Computed values

We ran rev-vdW-DF2 on SiN(C(CH3)(NCH3))(CH3) adsorbed on Si-terminated MnP-type RhSi(011) (axes b < a < c) and found that its shortest N-Si distance (adsorbate N, surface Si) is 1.86 Å, its shortest Si_ads–Si_surf distance is 2.41 Å, its shortest Si-Rh distance (adsorbate Si, surface Rh) is 2.43 Å, its longest intra-adsorbate C-N bond length is 1.47 Å, its adsorbate C–C bond length is 1.50 Å and its adsorbate N–Si bond length is 1.82 Å.

When the reaction [C4H9S]* + Ru(tmm)(CO)3 → [C4H9S]Ru(tmm)(CO)2* + CO (Ru(tmm)(CO)3 = tricarbonyl(trimethylenemethane)ruthenium) at a full inhibitor layer of butanethiol (bound by BuSH → C4H9S* + ½ H2; 5.9 per nm²), less one molecule per cell, on bare Mo(110) surface (1.54 nm² periodic slab model) is calculated with optB88-vdW//r2SCAN+rVV10 (remark: not checked against measurements; from a constrained structure, not a true saddle; the top may be a constrained point on the way into the layer), the transition-state energy relative to the separated reactants is 1.30 eV.

When the reaction HfCl4 → HfCl3* + Cl* at a full inhibitor layer of (dimethylamino)dimethyl(octyl)silane (bound by SiMe2(nOct)(NMe2) → SiC11H26N* + CH3*; 1.3 per nm²), less one molecule per cell, on bare W(110) surface (A = 1.48 nm², P = 10 Pa) is calculated with transition-state theory on optB88-vdW//r2SCAN+rVV10 (remark: not checked against measurements; the product can fall back, so it assumes a further step that takes 1 s; with estimated vibrations), the log10 of the net turnover frequency in s⁻¹ at 150 °C, neglecting competing reactions is 3.0, the log10 of the net turnover frequency in s⁻¹ at 250 °C, neglecting competing reactions is 2.5 and the log10 of the net turnover frequency in s⁻¹ at 350 °C, neglecting competing reactions is 2.2.

We ran transition-state theory on r2SCAN+rVV10 on bis(cyclopentadienyl)cobalt adsorbed on a full inhibitor layer of (dimethylamino)trimethylsilane (bound by SiMe3(NMe2) + H* → SiC3H9* + C2H7N; 0.7 per nm²) on methylated amorphous SiO2 with 2.8 Si-CH3/nm² and 1.4 OH/nm² (model of SiOCH) (A = 1.45 nm², P = 10 Pa) (remark: not checked against measurements; one patch of a glass that a learned potential made; the slab may have a lower form; with estimated vibrations) and found that its log10 of the equilibrium fractional coverage by the intact molecule at 250 °C, ignoring reactions is -7.3.

When the gas-phase dissociative ionization e⁻ + Ir(C5Me5)(C2H4)2 → Ir(C5Me5)(C2H4)⁺ + C2H4 + 2 e⁻ is calculated with B2GP-PLYP-D3(BJ)//ωB97X-D3(BJ) (remark: not checked against measurements), the thermochemical threshold Eth(0 K) is 8.30 eV.

When the vacancy–F complex (VGa–FN) in wurtzite gallium(III) nitride (P63mc, hexagonal) (net magnetization 1 μB (q = 0), 0 μB (q = -1)) is calculated with DD-r2SCAN, the ΔQ (0/-1) is 1.73 amu^½ Å and the maximum ionic displacement between the 0 and -1 charge states is 0.11 Å.

When Ta(NH)Br* → Ta(HBr)N* on the N-terminated ε-TaN(10-11) surface is calculated with harmonic transition-state theory on RPBE//rev-vdW-DF2, the log10 k_fwd (s⁻¹) at 200 °C is -17.6, the log10 k_fwd (s⁻¹) at 300 °C is -12.2, the log10 k_fwd (s⁻¹) at 400 °C is -8.4 and the base-10 logarithm of the reverse reaction rate constant in s⁻¹ at 300 °C is 8.2.

We ran PBEsol ΔSCF on r2SCAN geometries on S on C's site in 4H-SiC (P63mc) (4H polytype, charge 0, on the C site with 4 Si at 1.88 to 1.90 Å, atom: S with 4 Si at 2.16 to 2.49 Å, part of the defect) (remark: such values missed their lab check, which had only other elements) and found that its S 2p core-level binding energy shift relative to substitutional S on the C site in charge state +2 is -1.37 eV.

When a surface Ru atom (bonded to 9 Ru, and to Ti of the adsorbate; level with the adsorbate-free surface's top heavy atom) beside the adsorbed product of the step Ti(NMe2)4 → Ti(NMe2)3* + NMe2* on pristine Ru(0001) (coverage = 0.99/nm2) is calculated with r2SCAN on r2SCAN+rVV10 geometries (remark: the product may have lower forms), the ground-state Bader charge of Ru is -0.33 e and the QTAIM charge of Ru in the presence of the core hole, including the hole's charge is -0.57 e.

We ran ωB97M-V//r2SCAN+rVV10 on the reaction C3H9OSi* + H2O → C3H10OSi + OH* at a full inhibitor layer of (dimethylamino)trimethylsilane (bound by SiMe3(NMe2) + H* → SiC3H9* + C2H7N; 2.7 per nm²) on a-Al2O3 with a surface OH coverage of 7.2 per nm² (1.11 nm² periodic slab model) (remark: r2SCAN+rVV10 missed its lab check on layers' densities and losses; one patch of a glass that a learned potential made; other bonds change too; the slab has a lower form) and found that its reaction energy from the separated reactants to the adsorbed products is -0.07 eV, its ΔE, separated reactants → separated products is 0.76 eV and its energy cost of desorbing the volatile by-product is 0.83 eV.

We ran r2SCAN on HSE06 geometries on the vacancy–Y complex (VO–YHf) in monoclinic hafnia (P21/c, monoclinic) (charge 0, spin 1/2, on the O site with 3 Hf at a mean 2.08 Å, about C1 symmetry, nucleus: O with 3 Hf at 2.10 to 2.26 Å and 1 Y at 2.29 Å, 4.5 Å from the atom with the most spin) and found that its nuclear quadrupole coupling constant of ¹⁷O is 1.70 MHz and its net spin within the atom's Voronoi cell is 0.045 electrons.

We ran RPBE on Al substituted for W at the (211) twin boundary of C11b-type WSi2 (one segregated atom for every 0.85 nm² of boundary) (remark: not checked against measurements) and found that its E_seg at the most stable segregation site, relative to a substitutional site in bulk WSi2 (negative if bound) is -1.43 eV.

We ran r2SCAN on r2SCAN+rVV10 geometries on 2H-MoS2 (P63/mmc) with V on 12.5% of the Mo sites (2.3×10²¹ cm⁻³) (bulk layered crystal, periodic array of neutral dopants, at the undoped r2SCAN+rVV10 lattice, no spin-orbit coupling) (remark: not checked against measurements) and found that its free-hole count per dopant is 1.

We ran RPBE on Si at the Σ9 (221)[1-10] symmetric tilt grain boundary in fcc Rh (number of solute atoms per unit GB area = 1.15 nm⁻²) (remark: the same calculation in r2SCAN missed its lab check) and found that its lowest segregation energy E_seg,min with respect to the most stable solute site in bulk Rh (negative if bound) is -0.54 eV.

We ran HSE06 on V_O + 2 N (replacing 2 O beside the vacancy) near the a-InGaZnO4/a-SiO2 interface (model no. 2) (within non-crystalline InGaZnO4, 6.6 Å from interface no. 1) (remark: one site in one model) and found that its net spin magnetic moment in charge state 0 is 0.00 μB.

We ran HSE06-D3//r2SCAN+rVV10 on GaEt3 adsorbed on Si(100)-(2×1), with one H on each dimer atom (intact molecule, surface coverage 0.85 nm^-2) (remark: not checked against measurements) and found that its E_ads (negative for stable adsorption) is -0.77 eV.

When an adlayer of AlF on Ir(211) (1.09 nm² cell) is calculated with rev-vdW-DF2 (remark: not checked against measurements), the mean energy of adsorption per adsorbed species at 0.9 nm⁻² (more negative = stronger binding, zero = unbound) is -4.07 eV, the mean energy of adsorption per adsorbed species at 5.5 nm⁻² (more negative = stronger binding, zero = unbound) is -4.21 eV, the mean energy of adsorption per adsorbed species at 6.4 nm⁻² (more negative = stronger binding, zero = unbound) is -4.08 eV, the mean energy of adsorption per adsorbed species at 11.0 nm⁻² (more negative = stronger binding, zero = unbound) is -3.86 eV, the mean energy of adsorption per adsorbed species at 11.9 nm⁻² (more negative = stronger binding, zero = unbound) is -3.73 eV and the mean energy of adsorption per adsorbed species at 12.8 nm⁻² (more negative = stronger binding, zero = unbound) is -3.61 eV.

When an O atom (neighbours Ga at 1.89 Å (which has 5 O), Ga at 1.91 Å (3 O), Ga at 2.03 Å (5 O), Zn at 2.38 Å (5 O); 2.5 Å from the defect) at an O vacancy holding two H (charge +1; as H2; the missing O was bonded to 3 Ga; nearest metals Ga at 1.7 Å, Ga at 2.6 Å, Ga at 2.8 Å, Ga at 2.9 Å and Ga at 3.4 Å) in amorphous Ga-Zn oxide (Ga:Zn = 5:1) is calculated with r2SCAN (remark: a learned potential made the glass; this form is never the stable one in HSE06), the atomic s spin population ρs in the PAW sphere is 0.007 electrons and the α minus β p-electron population in the atom's PAW sphere is 0.049 electrons.

When loss of one Cl atom from adsorbed SiClF2 to the surface, forming SiF2* and Cl*, on Si-terminated TiSi2 (C54) (111) is calculated with rev-vdW-DF2 (remark: not checked against measurements), the ΔE_rxn (species adsorbed separately) is 0.20 eV.

When heavily Ga-doped 4H-SiC (P6_3mc) with 6.25% substitution on the C sublattice (3.0×10²¹ cm⁻³) (periodic array of neutral dopants, site beside 4 Si (hexagonal), at the undoped r2SCAN lattice, site symmetry 3m) is calculated with r2SCAN (remark: not checked against measurements; another form is close in energy, and other methods may prefer it), the average distance from Ga to its nearest neighbors is 2.135 Å, the shortest Ga nearest-neighbor distance is 2.130 Å, the longest bond length around Ga is 2.136 Å, the Ga offset from the regular lattice position is 0.07 Å, the mean bond distance between the atom to be replaced and its first neighbours in the perfect host crystal is 1.886 Å and the mean Δa/a0 (free cell) is 1.710 %.

We ran LDA on 6L-MoS2 in the AbA-BcB-AbA-BcB-AbA-BcB configuration (stacking listed bottom to top, anions in uppercase) (remark: not checked against measurements) and found that its VBM energy with the top-side vacuum level set to zero is -5.441 eV and its EC − E_vac,top is -4.656 eV.

We ran r2SCAN on Sn replacing As (SnAs) in zinc-blende gallium(III) arsenide (F-43m, cubic) (charge state -1) and found that its nearest-neighbor Sn–Ga distance (4 Ga atoms) is 2.53 Å and its radial force constant kr between Sn and each of its 4 nearest Ga neighbours is 7.9 eV/Å².

When hydrogen interstitial near the heterointerface of an amorphous HfO2 film on amorphous InGa3Zn2O8 (within amorphous HfO2, 3.8 Å off interface 2, attached to 1 O in charge state q = +1, to 3 Hf in charge state q = -1) is calculated with TASK (remark: one site in one model; one charge is only metastable; the same calculation in HSE06 missed its lab check), the ε(+1/0) − E_VBM, a-InGa3Zn2O8 is 4.80 eV.

We ran r2SCAN+rVV10 on cubic rocksalt (B1) GaN with 33.3% erbium substitution on the cation sublattice (zero stress, one Ga32Er16N48 special quasirandom structure (SQS)) (remark: not checked against measurements) and found that its a-axis lattice parameter is 4.517 Å.